First-principles data

gallium mononitride, vacancy-S pair (V_N–S_N), charge +1, spin 1/2, about C1 symmetry, nucleus: Ga with 4 N at 1.94 to 1.95 Å, 3.16 Å from the atom with the most spin by DD-PBE0 on HSE06 geometries → ⁶⁹Ga quadrupole coupling constant 5.03 MHz, Voronoi atomic spin population ρ 0.009 electrons